First-principles data

C₅H₆Br₂S₅ (P-1) by r²SCAN+rVV10 → average QTAIM atomic volume of C 10.3 Å³, average QTAIM atomic volume of H 6.4 Å³, average QTAIM atomic volume of S 23.0 Å³, average QTAIM atomic volume of Br 36.3 Å³